Within r2SCAN meta-GGA, rhombohedral Lu2Ti2N3 (space group R-3m) is found to have a modulus of elasticity in shear of 122 GPa and a Young modulus of 301 GPa.
The (110) surface of Be7C2N2 (space group Fd-3m) was studied in r2SCAN meta-GGA (remark: may be polar), where its surface energy σ equals 2.13 J m⁻².
orthorhombic CsTa13GaTe4 (space group Pmmm) was studied in r2SCAN meta-GGA, where its E_f equals -0.22 eV per atom.
Within r2SCAN+rVV10, rhombohedral Ba2CaB2N4 (space group R-3m) is found to have an E_f of -1.33 eV per atom.
Se vacancy in Sb2OSe2 (space group C2/m) was studied in the study of a defect in HSE06 (with r2SCAN+rVV10's lattice and size correction), where its distance of the deepest anion-vacancy transition level from the closest band edge in HSE06 equals 0.45 eV and its HSE06 donor charge transition level below the conduction band minimum equals 0.45 eV.
Within r2SCAN+rVV10, SrCaBe(SO4)F4 (space group I-4m2) is found to have a modulus of elasticity in shear of 25 GPa and a Young modulus of 67 GPa.
orthorhombic Mg2Nb11Ga39O4 (100) (space group Cmmm) was studied in r2SCAN meta-GGA, where its surface energy σ equals 0.31 J m⁻².
A substitutional P impurity at the S site (P_S) in orthorhombic GeS2 (space group Ibam) was studied in the study of a defect (r2SCAN+rVV10, along one configuration coordinate), where its width of the acceptor-related luminescence band at room temperature equals 0.33 eV and its total Huang-Rhys (HR) factor of the defect centre equals 8.5.
Within r2SCAN+rVV10, orthorhombic Nb2O5 (100) (space group Pmmn) is found to have a surface energy σ of 0.95 J m⁻².
Within r2SCAN, of the electrons alone, at long wavelengths, trigonal BaTa2O6 (space group P-31m) is found to have a birefringence magnitude of 0.240 and a refractive index (RI) of 1.924.
Within r2SCAN+rVV10, rhombohedral NaCaSnON (space group R3m) is found to have a net spin moment of 0.00 μB/atom.
tetragonal ScPt5Si (space group P4/mmm) was studied in DFT (PBEsol), where its cell volume per atom equals 15.4 Å3/atom.
trigonal SrAs2O6 (space group P-31m) was studied in SCAN, where its net spin moment equals 0.00 μB/atom.
Within r2SCAN meta-GGA, the (001) surface of Mg5RhPd5Pb (space group Pmmm) is found to have a r2SCAN molecular adsorption energy of H2S of -0.21 eV.
Within r2SCAN meta-GGA, cubic Mg3Co8Ni12B6 (space group Fm-3m) is found to have a D_calc of 7.54 g/cm3, an E_compound − E_competing phases of 97 meV atom⁻¹, a cohesive energy of 4.83 eV per atom and a density of states at the Fermi energy of 0.73 per eV per atom.
Within r2SCAN meta-GGA, monoclinic LiAg3O4 (space group P2/m) is found to have an E_f of -0.51 eV per atom.